antipolar o-HfO2 (Pbca) with Ti substituted at 6.25% of the cation sites, clamped to the polar phase's (111) plane at -1% biaxial strain, in its own lowest orientation, one quasi-random Hf30Ti2O64 cell by r²SCAN+rVV10 -> effective coordination of Ti atoms 6.5, average bond length l_av of Ti 2.038 angstrom, effective coordination of Hf atoms 6.9, average bond length l_av of Hf 2.126 angstrom, effective coordination of O atoms 3.4, average bond length l_av of O 2.117 angstrom
polar orthorhombic (Pca21) ZrO2 with Ti on 6.25% of the cation sites, (001) film at 0% biaxial strain, one quasi-random Zr30Ti2O64 cell by r²SCAN+rVV10 -> effective coordination of Ti atoms 5.7, average bond length l_av of Ti 2.004 angstrom, effective coordination of Zr atoms 6.7, average bond length l_av of Zr 2.143 angstrom, effective coordination of O atoms 3.3, average bond length l_av of O 2.131 angstrom